Relaxed structures from a DFT study of interstitial H in amorphous InGaZnO4 (cooled at 270 K/ps)

They can include metastable forms and reference structures, such as a clean host or a free molecule. Learned potentials proposed many of the starting structures, and made any amorphous part.

A periodic cell (24 Ga, 24 In, 96 O and 24 Zn atoms), relaxed in r2SCAN:
168
Lattice="12.8965 0 0 0 12.8965 0 0 0 12.8965" pbc="T T T"
O 12.401 7.202 0.044
In 8.659 0.413 0.125
O 0.561 0.577 0.118
O 0.636 4.669 0.147
In 6.239 8.248 0.074
In 12.894 2.583 0.229
O 2.53 9.135 0.224
O 6.238 2.449 0.346
Zn 5.486 4.405 0.433
In 3.423 11.077 0.643
O 6.876 5.826 0.669
Ga 3.065 7.445 0.744
O 10.523 9.576 0.795
Zn 8.637 9.975 0.873
O 5.229 10.132 0.924
Ga 0.268 11.912 0.956
O 9.956 6.056 1.107
In 11.967 5.458 1.256
O 8.939 2.046 1.382
O 4.754 7.526 1.38
O 4.415 0.049 1.548
Zn 3.383 1.865 1.514
O 11.586 3.411 1.658
O 4.134 3.903 1.685
In 2.181 4.666 1.678
O 7.451 8.717 1.678
In 6.312 11.753 1.68
O 8.5 11.778 1.677
O 1.522 2.599 1.811
O 1.816 11.448 1.82
O 1.852 6.702 1.945
In 7.062 2.353 2.22
O 11.868 11.727 2.184
Ga 10.282 2.562 2.528
Zn 6.614 5.916 2.537
O 12.826 9.104 2.608
Ga 11.163 9.94 2.601
Zn 4.849 9.034 2.687
Zn 10.028 6.828 2.971
O 6.835 0.48 3.055
Zn 0.559 7.403 3.232
Zn 1.47 10.144 3.189
O 11.895 6.112 3.274
O 10.537 0.93 3.42
O 6.711 3.884 3.487
Zn 7.927 8.476 3.484
O 9.952 8.695 3.464
O 3.537 1.955 3.63
O 5.053 5.94 3.637
O 8.216 6.438 3.57
O 3.163 9.267 3.614
O 5.375 11.131 3.589
In 8.758 12.427 3.746
O 2.203 4.426 3.833
In 4.748 0.228 3.908
In 1.34 2.307 3.911
In 4.518 3.917 3.891
O 9.715 3.524 4.025
Ga 11.872 12.543 3.956
O 0.767 0.199 4.08
O 10.593 11.149 4.15
O 6.039 8.566 4.405
O 7.994 10.5 4.397
O 12.367 2.982 4.709
Zn 11.622 4.797 4.699
In 8.223 4.787 4.896
Ga 6.273 10.349 5.005
Ga 5.602 6.883 5.09
O 1.36 7.639 5.102
O 0.869 10.483 5.152
O 5.556 1.707 5.311
Ga 3.034 8.675 5.309
O 8.569 0.864 5.428
In 10.418 1.913 5.407
In 9.688 9.774 5.486
Ga 1.56 12.205 5.508
O 3.392 12.594 5.515
In 2.261 5.543 5.562
O 3.888 7.078 5.807
O 11.598 0.188 5.852
O 11.458 8.599 5.938
Zn 3.715 1.994 5.975
O 3.93 4.077 6.01
O 10.182 5.483 5.964
O 6.845 5.966 6.034
O 1.668 2.236 6.086
Ga 0.342 8.945 6.056
Ga 7.14 1.722 6.231
O 0.212 5.064 6.316
O 8.918 8.07 6.549
Ga 0.066 3.171 6.584
O 6.026 11.07 6.624
O 7.925 3.428 6.66
Ga 10.515 7.162 6.671
O 3.17 9.666 6.835
Zn 4.126 11.389 6.951
O 11.126 2.93 7.057
O 9.259 11.091 7.061
O 1.296 12.481 7.298
In 10.973 12.069 7.5
Zn 6.759 4.77 7.624
O 2.475 5.598 7.692
Zn 4.311 6.817 7.712
Zn 7.494 11.747 7.705
O 6.754 0.864 7.809
Ga 7.736 7.426 7.804
O 5.953 7.902 7.777
O 0.76 8.302 7.776
Zn 1.891 1.311 7.945
In 9.797 4.326 7.894
O 3.782 2.152 8.044
Ga 3.7 4.097 7.956
In 0.445 6.196 8.117
O 11.31 6.935 8.321
O 8.329 5.731 8.371
O 0.593 2.804 8.465
O 5.137 5.116 8.52
O 12.238 10.689 8.492
Zn 2.477 8.823 8.592
O 4.168 12.413 8.69
Ga 5.217 1.049 8.775
Ga 0.923 11.564 8.848
O 10.62 0.459 9.094
O 7.759 8.596 9.305
In 11.995 8.734 9.323
O 3.841 7.726 9.387
O 2.222 10.493 9.547
O 10.511 3.459 9.627
Ga 5.761 8.522 9.566
O 7.869 11.881 9.592
O 0.824 0.267 9.772
In 12.035 1.834 9.852
Ga 1.294 3.818 9.918
O 3.081 4.134 9.851
O 0.355 5.34 9.988
Ga 3.84 11.212 10.055
Ga 9.174 0.079 10.167
O 5.349 10.217 10.222
O 5.508 1.7 10.466
O 0.621 8.113 10.578
In 4.304 6.029 10.66
O 10.525 9.258 10.723
Ga 8.761 8.662 10.779
Zn 4.096 2.991 11.022
O 8.514 1.607 11.1
O 0.897 2.536 11.132
O 5.828 7.45 11.117
Zn 6.872 11.171 11.075
Ga 9.764 3.05 11.244
Zn 6.907 2.94 11.383
O 5.38 4.394 11.425
In 1.936 0.652 11.498
Zn 0.869 6.253 11.624
O 3.443 12.045 11.657
O 9.808 12.201 11.747
O 9.066 7.166 11.797
O 11.215 2.14 11.857
O 8.489 4.162 11.861
O 7.749 9.666 11.997
Zn 10.921 10.721 12.016
O 2.829 6.288 12.182
O 12.819 10.855 12.349
Zn 5.178 0.839 12.447
O 3.429 1.825 12.393
In 0.604 8.95 12.478
O 6.698 12.502 12.554
Ga 8.533 5.722 12.791
Zn 10.564 7.792 12.853

A periodic cell (24 Ga, 1 H, 24 In, 96 O and 24 Zn atoms, charge +1), relaxed in r2SCAN:
169
Lattice="12.8965 0 0 0 12.8965 0 0 0 12.8965" pbc="T T T"
In 8.702 0.411 0.118
O 0.553 0.568 0.071
O 0.629 4.657 0.133
O 12.338 7.135 0.061
In 6.269 8.205 0.055
In -0.001 2.571 0.208
O 2.546 9.096 0.238
O 6.259 2.421 0.352
Zn 5.503 4.359 0.424
O 6.865 5.819 0.643
In 3.436 11.035 0.602
Ga 3.114 7.41 0.72
O 10.53 9.565 0.754
Zn 8.646 9.985 0.787
O 5.261 10.111 0.878
Ga 0.28 11.917 0.928
O 9.922 6.017 1.121
In 11.94 5.412 1.264
O 8.955 2.036 1.388
O 4.798 7.496 1.378
O 4.434 0.024 1.512
Zn 3.376 1.849 1.494
In 2.188 4.645 1.646
O 7.505 8.702 1.625
O 8.524 11.76 1.65
O 11.596 3.378 1.657
O 4.145 3.888 1.675
In 6.335 11.733 1.651
O 1.518 2.583 1.786
O 1.838 11.46 1.78
O 1.862 6.685 1.898
In 7.083 2.337 2.229
O 11.893 11.71 2.171
O 12.858 9.077 2.401
Ga 10.287 2.558 2.545
Zn 6.605 5.907 2.518
Zn 4.87 9.043 2.64
Ga 11.165 9.932 2.551
O 6.847 0.451 3.036
Zn 10.014 6.806 2.974
Zn 1.462 10.143 3.12
Zn 0.557 7.385 3.171
O 11.89 6.104 3.271
O 10.545 0.918 3.417
Zn 7.939 8.492 3.442
O 9.983 8.68 3.431
O 6.733 3.884 3.484
O 3.143 9.227 3.493
O 3.523 1.932 3.589
O 8.189 6.447 3.59
O 5.367 11.106 3.554
O 5.067 5.904 3.66
In 8.774 12.413 3.721
In 4.741 0.213 3.843
O 2.215 4.404 3.804
In 1.331 2.294 3.889
In 4.531 3.873 3.876
Ga 11.877 12.527 3.946
O 9.731 3.54 4.037
O 0.772 0.183 4.059
O 10.603 11.126 4.121
O 6.027 8.562 4.379
O 8 10.474 4.352
O 12.367 2.972 4.702
Zn 11.601 4.793 4.706
In 8.221 4.809 4.914
O 1.35 7.63 5.037
Ga 6.279 10.344 4.969
Ga 5.585 6.89 5.079
O 0.864 10.448 5.085
O 5.544 1.705 5.247
Ga 3.029 8.648 5.181
O 8.564 0.868 5.393
In 10.426 1.892 5.407
In 2.27 5.515 5.522
In 9.685 9.76 5.461
Ga 1.57 12.174 5.47
O 3.397 12.609 5.469
O 11.606 0.165 5.844
O 3.872 7.089 5.805
Zn 3.708 1.956 5.945
O 11.438 8.581 5.921
O 3.956 4.062 5.996
O 10.168 5.501 5.996
Ga 0.317 8.915 6.002
O 1.675 2.236 6.071
O 6.846 6.099 6.137
Ga 7.123 1.722 6.171
O 0.222 5.058 6.287
Ga 0.066 3.164 6.568
O 7.86 3.447 6.614
O 8.885 8.077 6.556
O 3.258 9.729 6.639
O 6.073 11.052 6.598
Ga 10.489 7.185 6.726
Zn 4.197 11.463 6.887
O 11.119 2.935 7.046
O 9.283 11.101 7.018
O 1.311 12.451 7.257
In 11.013 12.031 7.499
Zn 6.731 4.72 7.651
O 2.492 5.574 7.653
Zn 4.199 6.784 7.746
Ga 7.623 7.334 7.692
O 0.799 8.302 7.724
Zn 7.538 11.777 7.659
O 6.761 0.866 7.756
Zn 1.881 1.296 7.923
Ga 3.699 4.053 7.929
In 9.803 4.333 7.902
O 3.797 2.124 8.016
O 5.791 7.865 7.972
In 0.458 6.185 8.074
O 11.354 6.961 8.341
Zn 2.562 8.995 8.259
O 0.598 2.813 8.445
O 8.295 5.695 8.381
O 5.105 5.123 8.533
O 12.276 10.666 8.521
O 4.209 12.394 8.653
Ga 5.242 1.035 8.751
Ga 0.951 11.565 8.83
O 10.659 0.437 9.085
O 7.846 8.534 9.231
In 12.137 8.713 9.401
O 3.334 7.628 9.51
O 2.279 10.475 9.454
O 10.534 3.464 9.624
Ga 6.004 8.61 9.646
O 7.894 11.881 9.554
O 0.882 0.279 9.725
In 12.05 1.834 9.835
O 3.098 4.093 9.831
Ga 1.301 3.82 9.907
O 0.411 5.371 9.965
Ga 3.867 11.21 10.026
Ga 9.206 0.06 10.15
H 2.522 7.705 10.074
O 5.389 10.235 10.223
O 5.529 1.656 10.45
In 4.351 5.929 10.652
O 0.717 8.116 10.736
Ga 8.845 8.621 10.725
O 10.585 9.227 10.708
Zn 4.117 2.94 10.991
O 8.542 1.584 11.084
O 0.9 2.532 11.11
O 5.732 7.47 11.076
Zn 6.925 11.205 11.07
Ga 9.781 3.038 11.232
Zn 6.933 2.878 11.379
O 5.427 4.326 11.41
In 1.953 0.646 11.479
O 3.445 12.022 11.624
Zn 0.863 6.238 11.657
O 9.804 12.156 11.73
O 11.221 2.113 11.842
O 9.051 7.133 11.78
O 8.495 4.128 11.857
O 7.756 9.612 11.906
Zn 10.97 10.711 11.974
O 2.882 6.232 12.171
O 3.444 1.807 12.381
O 12.852 10.816 12.352
Zn 5.192 0.818 12.464
O 6.734 12.501 12.542
In 0.542 8.901 12.745
Ga 8.53 5.684 12.782
Zn 10.514 7.756 12.886

A periodic cell (24 Ga, 1 H, 24 In, 96 O and 24 Zn atoms, charge +1), relaxed in HSE06:
169
Lattice="12.8965 0 0 0 12.8965 0 0 0 12.8965" pbc="T T T"
O 12.425 7.18 0.014
In 8.679 0.391 0.135
O 0.555 0.56 0.098
In 6.239 8.221 0.056
In 12.892 2.56 0.217
O 0.631 4.643 0.159
O 2.539 9.1 0.192
O 6.254 2.443 0.368
Zn 5.503 4.379 0.435
O 6.895 5.814 0.647
In 3.437 11.04 0.606
Ga 3.075 7.407 0.697
O 10.517 9.56 0.78
Zn 8.628 9.951 0.835
O 5.247 10.123 0.905
Ga 0.281 11.893 0.936
O 9.966 6.057 1.097
In 11.952 5.425 1.243
O 4.761 7.498 1.333
O 8.944 2.007 1.4
O 4.427 0.031 1.523
Zn 3.372 1.855 1.502
O 11.566 3.388 1.618
O 7.461 8.674 1.639
O 4.126 3.904 1.675
In 2.171 4.63 1.688
In 6.311 11.747 1.674
O 8.49 11.748 1.663
O 1.508 2.581 1.815
O 1.839 11.43 1.771
O 1.869 6.661 1.896
In 7.083 2.335 2.234
O 11.898 11.702 2.179
Ga 10.288 2.552 2.532
Zn 6.654 5.893 2.524
Zn 4.866 9.007 2.641
O 12.813 9.079 2.614
Ga 11.162 9.927 2.585
O 6.847 0.464 3.036
Zn 10.035 6.817 2.975
Zn 1.466 10.13 3.134
O 11.895 6.077 3.247
Zn 0.565 7.366 3.168
O 10.55 0.917 3.41
O 9.944 8.687 3.446
O 6.724 3.87 3.486
Zn 7.931 8.477 3.454
O 3.157 9.221 3.514
O 3.544 1.952 3.611
O 5.097 5.918 3.644
O 8.221 6.419 3.596
O 5.373 11.136 3.576
In 8.769 12.414 3.723
O 2.225 4.409 3.829
In 4.75 0.226 3.871
In 1.343 2.283 3.912
In 4.52 3.91 3.864
Ga 11.876 12.527 3.945
O 9.729 3.525 4.027
O 0.77 0.182 4.085
O 10.592 11.136 4.125
O 6.036 8.566 4.383
O 8.002 10.493 4.37
O 12.38 2.972 4.698
Zn 11.597 4.782 4.7
In 8.223 4.792 4.912
O 1.37 7.61 5.043
Ga 6.282 10.352 4.972
Ga 5.592 6.891 5.076
O 0.908 10.444 5.122
Ga 3.032 8.646 5.2
O 5.563 1.669 5.276
O 8.578 0.87 5.388
In 10.434 1.889 5.389
In 2.265 5.514 5.541
In 9.68 9.77 5.466
Ga 1.578 12.171 5.489
O 3.398 12.608 5.479
O 11.591 0.165 5.844
O 3.885 7.08 5.804
Zn 3.733 1.987 5.943
O 11.425 8.582 5.911
O 3.976 4.074 5.993
O 10.162 5.493 5.986
Ga 0.306 8.898 5.957
O 1.68 2.268 6.077
O 6.855 6.095 6.12
Ga 7.141 1.709 6.186
O 0.217 5.063 6.307
Ga 0.059 3.175 6.568
O 7.864 3.445 6.613
O 8.887 8.084 6.563
O 6.081 11.043 6.606
Ga 10.479 7.175 6.697
O 3.287 9.707 6.662
Zn 4.207 11.458 6.894
O 11.108 2.945 7.015
O 9.295 11.093 7.031
O 1.316 12.47 7.272
In 10.995 12.057 7.499
Zn 6.728 4.741 7.637
O 2.48 5.56 7.651
Zn 4.214 6.79 7.739
Ga 7.641 7.34 7.706
O 0.775 8.3 7.682
Zn 7.54 11.762 7.681
O 6.777 0.871 7.778
Zn 1.889 1.314 7.904
Ga 3.7 4.061 7.931
In 9.784 4.309 7.884
O 3.809 2.133 8.015
O 5.821 7.858 7.983
In 0.456 6.2 8.086
O 11.348 6.971 8.31
Zn 2.504 9.017 8.266
O 0.578 2.788 8.448
O 8.306 5.692 8.364
O 5.101 5.127 8.537
O 12.265 10.695 8.5
O 4.228 12.399 8.669
Ga 5.251 1.043 8.759
Ga 0.937 11.588 8.837
O 10.657 0.433 9.1
O 7.855 8.533 9.253
In 12.064 8.739 9.299
O 3.342 7.617 9.463
O 2.267 10.5 9.46
O 10.504 3.435 9.597
Ga 6.013 8.615 9.65
O 7.906 11.88 9.579
O 0.861 0.276 9.759
In 12.049 1.825 9.845
O 3.09 4.085 9.825
Ga 1.301 3.793 9.892
O 0.402 5.337 9.946
H 2.506 7.628 9.982
Ga 3.864 11.217 10.032
Ga 9.209 0.066 10.172
O 5.382 10.233 10.229
O 5.535 1.679 10.452
O 0.698 8.09 10.54
In 4.351 5.941 10.645
Ga 8.85 8.623 10.744
O 10.591 9.238 10.697
Zn 4.116 2.948 11
O 8.544 1.583 11.109
O 0.907 2.53 11.122
O 5.717 7.484 11.08
Zn 6.926 11.196 11.085
Ga 9.78 3.035 11.221
Zn 6.936 2.898 11.398
O 5.405 4.349 11.423
In 1.938 0.642 11.499
Zn 0.854 6.178 11.64
O 3.409 12.005 11.631
O 11.238 2.14 11.822
O 9.104 7.132 11.767
O 9.806 12.173 11.755
O 8.517 4.14 11.863
O 7.754 9.599 11.926
Zn 10.942 10.703 12.008
O 2.848 6.28 12.11
O 12.836 10.814 12.345
O 3.438 1.796 12.379
In 0.626 8.919 12.439
Zn 5.197 0.839 12.479
O 6.721 12.5 12.56
Ga 8.555 5.704 12.774
Zn 10.581 7.769 12.865

A periodic cell (24 Ga, 1 H, 24 In, 96 O and 24 Zn atoms, charge +1), relaxed in r2SCAN:
169
Lattice="12.8965 0 0 0 12.8965 0 0 0 12.8965" pbc="T T T"
In 8.71 0.404 0.071
O 0.657 0.554 0.104
O 0.517 4.791 0.097
In 6.373 8.151 0.065
In 0.003 2.567 0.2
O 11.86 7.311 0.162
O 6.21 2.42 0.327
In 0.499 8.831 0.25
Zn 5.424 4.37 0.36
Ga 3.219 7.426 0.523
In 3.514 11.001 0.513
O 6.814 5.785 0.637
Zn 8.578 10.202 0.678
Zn 9.747 7.827 0.841
O 10.45 9.661 0.856
O 5.352 10.083 0.908
Ga 0.272 11.882 0.871
In 11.747 5.394 1.21
O 8.942 2.047 1.304
O 9.731 5.858 1.331
Zn 3.367 1.964 1.433
O 4.807 7.545 1.357
O 7.855 8.537 1.482
O 4.377 12.891 1.484
O 11.571 3.353 1.633
O 4.041 4.015 1.613
In 2.091 4.792 1.62
O 1.744 6.929 1.599
O 1.82 11.199 1.607
In 6.291 11.823 1.647
O 1.482 2.701 1.742
O 8.489 11.838 1.665
In 7.088 2.364 2.186
O 11.974 11.715 2.212
O 12.849 9.073 2.386
Ga 10.251 2.526 2.509
Zn 6.539 5.899 2.516
Ga 11.136 9.986 2.602
Zn 4.821 9.067 2.663
O 6.812 0.498 3.04
O 12.043 6.104 3.157
Zn 0.631 7.405 3.214
Zn 1.397 10.239 3.201
O 10.499 0.908 3.409
O 6.631 3.914 3.393
Zn 7.94 8.48 3.405
O 3.056 9.217 3.43
O 3.483 1.977 3.487
Zn 10.079 6.684 3.451
O 10.028 8.64 3.474
O 5.346 11.117 3.534
O 8.088 6.479 3.575
O 2.161 4.545 3.748
O 5.01 5.966 3.686
In 8.742 12.435 3.739
In 4.672 0.224 3.817
In 1.319 2.324 3.841
In 4.474 3.932 3.801
O 0.776 0.18 4.036
O 9.536 3.407 3.962
Ga 11.855 12.598 3.962
O 10.613 11.15 4.138
O 6.011 8.572 4.33
O 8.004 10.455 4.302
Zn 11.844 4.829 4.65
O 12.333 2.942 4.653
In 8.164 4.796 4.858
Ga 6.278 10.347 4.936
Ga 5.574 6.906 5.139
O 1.313 7.679 5.088
Ga 2.989 8.706 5.142
O 0.875 10.464 5.149
O 5.463 1.668 5.204
O 10.226 5.773 5.333
O 8.527 0.809 5.43
In 10.305 1.989 5.431
O 3.377 12.554 5.435
In 2.36 5.563 5.548
In 9.675 9.784 5.485
Ga 1.557 12.219 5.487
O 3.854 7.167 5.809
O 11.583 0.293 5.855
Zn 3.702 2.034 5.946
O 3.952 4.086 5.936
O 1.664 2.209 6.007
O 11.455 8.666 6.015
Ga 7.051 1.707 6.108
O 6.874 6.109 6.129
O 0.295 5.018 6.2
Ga 0.348 8.953 6.154
O 7.752 3.408 6.429
Ga 0.056 3.139 6.53
Ga 10.496 7.15 6.538
O 8.909 8.084 6.534
O 6.077 11.083 6.549
O 3.283 9.631 6.685
Zn 4.171 11.38 6.854
O 11.067 3.188 6.968
O 9.313 11.149 7.015
O 1.312 12.46 7.283
In 11.065 12.057 7.478
Zn 6.816 4.647 7.604
Zn 7.538 11.829 7.606
O 6.717 0.872 7.715
O 2.483 5.576 7.66
Ga 7.641 7.324 7.656
Zn 3.89 7.97 7.671
Zn 1.926 1.306 7.902
Ga 3.765 4.186 7.897
O 5.875 7.974 7.858
O 0.636 8.243 7.878
O 3.781 2.166 7.984
In 0.494 6.146 8.007
O 11.246 6.467 8.09
In 10.148 4.596 8.22
O 8.398 5.654 8.26
O 0.561 2.739 8.407
O 12.333 10.711 8.534
O 5.267 4.943 8.588
O 4.164 12.392 8.594
Ga 5.2 1.053 8.698
Ga 1.064 11.512 8.843
O 10.686 0.42 9.093
O 7.865 8.383 9.287
In 12.219 8.792 9.439
O 7.889 11.881 9.507
O 3.724 7.726 9.553
Ga 5.958 8.52 9.632
O 2.299 10.413 9.627
O 0.94 0.231 9.766
O 10.718 3.421 9.784
Ga 1.29 3.787 9.817
O 3.075 4.094 9.792
In 12.114 1.714 9.917
O 0.391 5.351 9.923
Ga 3.932 11.212 9.974
Ga 9.226 12.893 10.132
O 5.413 10.196 10.222
O 5.505 1.622 10.418
In 4.495 5.923 10.416
Zn 2.419 8.657 10.572
O 10.598 9.146 10.623
Ga 8.87 8.482 10.768
Zn 4.133 2.971 10.921
O 0.6 8.044 10.995
Zn 6.944 11.169 11.016
O 8.557 1.538 11.053
O 0.893 2.55 11.107
O 5.885 7.403 11.115
Zn 6.922 2.869 11.343
Ga 9.824 2.934 11.302
O 5.465 4.316 11.36
In 2.025 0.656 11.479
Zn 1.086 6.108 11.56
O 3.586 12.076 11.592
O 9.788 12.058 11.72
O 8.529 4.081 11.808
O 11.218 1.937 11.936
O 7.809 9.611 11.872
O 9.082 7.109 11.969
Zn 10.946 10.571 11.974
O 3.004 6.178 12.063
H 11.534 7.291 12.146
Zn 5.187 0.8 12.374
O 3.459 1.865 12.36
O 12.818 10.677 12.389
O 6.74 12.478 12.509
O 2.625 9.056 12.656
Ga 8.486 5.579 12.812

A periodic cell (24 Ga, 1 H, 24 In, 96 O and 24 Zn atoms, charge +1), relaxed in HSE06:
169
Lattice="12.8965 0 0 0 12.8965 0 0 0 12.8965" pbc="T T T"
In 8.679 0.402 0.078
O 0.647 0.562 0.105
O 0.516 4.78 0.12
O 11.901 7.293 0.149
In 6.362 8.163 0.063
In 0.002 2.571 0.202
In 0.484 8.85 0.228
O 6.209 2.431 0.331
Zn 5.42 4.376 0.362
Ga 3.203 7.422 0.521
In 3.509 11.01 0.514
O 6.824 5.777 0.634
Zn 8.571 10.198 0.696
Zn 9.733 7.828 0.844
O 10.445 9.656 0.859
O 5.336 10.103 0.916
Ga 0.276 11.893 0.884
In 11.744 5.387 1.211
O 8.926 2.022 1.321
O 9.742 5.867 1.31
O 4.799 7.563 1.329
Zn 3.359 1.962 1.439
O 4.371 0.007 1.496
O 7.839 8.531 1.478
O 11.544 3.348 1.608
O 4.021 4.017 1.608
In 2.073 4.772 1.649
O 1.771 6.885 1.617
O 1.831 11.226 1.61
In 6.27 11.838 1.654
O 8.458 11.838 1.67
O 1.467 2.692 1.767
In 7.077 2.357 2.186
O 11.992 11.702 2.231
O 12.861 9.067 2.365
Ga 10.245 2.514 2.507
Zn 6.567 5.884 2.516
Ga 11.144 9.977 2.6
Zn 4.819 9.06 2.662
O 6.808 0.505 3.036
O 12.052 6.086 3.147
Zn 0.636 7.394 3.198
Zn 1.407 10.23 3.187
O 10.499 0.897 3.408
O 6.615 3.897 3.387
Zn 7.95 8.467 3.404
O 3.061 9.216 3.441
O 3.492 1.989 3.511
Zn 10.091 6.679 3.46
O 10.032 8.633 3.458
O 5.364 11.132 3.54
O 8.102 6.459 3.575
O 5.026 5.971 3.67
In 8.736 12.433 3.735
In 4.67 0.224 3.83
In 4.458 3.96 3.784
O 2.174 4.545 3.766
In 1.325 2.305 3.859
O 9.536 3.393 3.962
Ga 11.848 12.587 3.975
O 0.764 0.177 4.067
O 10.609 11.139 4.13
O 6.021 8.574 4.322
O 8.019 10.456 4.312
O 12.345 2.936 4.652
Zn 11.846 4.823 4.655
In 8.162 4.783 4.853
Ga 6.291 10.347 4.929
Ga 5.575 6.907 5.126
O 1.312 7.673 5.085
Ga 2.981 8.699 5.147
O 5.466 1.617 5.23
O 0.88 10.444 5.152
O 10.221 5.769 5.319
O 8.532 0.811 5.416
In 10.31 1.977 5.42
O 3.375 12.512 5.413
In 9.682 9.789 5.489
Ga 1.563 12.192 5.491
In 2.361 5.556 5.561
O 3.856 7.161 5.8
O 11.557 0.276 5.864
Zn 3.719 2.071 5.939
O 3.968 4.103 5.933
O 1.669 2.231 6.013
O 11.444 8.651 5.992
Ga 7.057 1.696 6.113
O 6.877 6.119 6.114
Ga 0.332 8.934 6.14
O 0.295 5.017 6.201
O 7.724 3.41 6.411
Ga 0.051 3.145 6.527
Ga 10.49 7.139 6.528
O 8.917 8.088 6.537
O 6.091 11.063 6.548
O 3.294 9.623 6.68
Zn 4.188 11.379 6.848
O 11.056 3.188 6.943
O 9.332 11.141 7.021
O 1.333 12.463 7.283
In 11.057 12.065 7.498
Zn 6.802 4.669 7.586
Zn 7.545 11.816 7.619
O 6.73 0.874 7.725
O 2.458 5.556 7.655
Ga 7.655 7.327 7.659
Zn 3.924 7.988 7.664
Zn 1.926 1.321 7.886
Ga 3.759 4.19 7.905
O 5.898 7.975 7.872
O 0.583 8.234 7.872
O 3.79 2.17 7.978
In 0.477 6.142 8.008
O 11.237 6.416 8.053
In 10.139 4.582 8.203
O 8.401 5.649 8.238
O 0.546 2.741 8.407
O 12.346 10.739 8.543
O 5.257 4.948 8.593
O 4.188 12.389 8.6
Ga 5.207 1.058 8.695
Ga 1.08 11.534 8.846
O 10.699 0.412 9.117
O 7.878 8.376 9.298
O 3.736 7.728 9.546
In 12.245 8.844 9.458
O 7.91 11.882 9.519
Ga 5.975 8.525 9.64
O 2.303 10.423 9.629
O 0.954 0.246 9.771
O 10.692 3.403 9.756
Ga 1.284 3.786 9.813
O 3.065 4.084 9.784
In 12.116 1.724 9.92
O 0.396 5.352 9.919
Ga 3.935 11.219 9.979
Ga 9.234 0.005 10.152
O 5.415 10.198 10.223
O 5.505 1.637 10.412
In 4.497 5.937 10.413
Zn 2.433 8.654 10.575
O 10.606 9.161 10.616
Ga 8.884 8.489 10.772
Zn 4.129 2.978 10.923
O 0.603 8.069 10.985
Zn 6.952 11.167 11.019
O 8.558 1.539 11.068
O 0.889 2.555 11.107
O 5.884 7.414 11.122
Zn 6.918 2.89 11.345
Ga 9.821 2.934 11.287
O 5.446 4.333 11.363
In 2.013 0.66 11.489
Zn 1.068 6.108 11.568
O 3.562 12.07 11.597
O 9.78 12.077 11.745
O 8.539 4.087 11.803
O 11.232 1.968 11.916
O 7.816 9.608 11.878
O 2.991 6.22 12.026
O 9.103 7.111 11.96
Zn 10.933 10.582 11.982
H 11.528 7.29 12.155
Zn 5.186 0.817 12.37
O 3.449 1.859 12.354
O 12.804 10.694 12.406
O 6.728 12.48 12.518
O 2.599 9.059 12.681
Ga 8.49 5.587 12.799
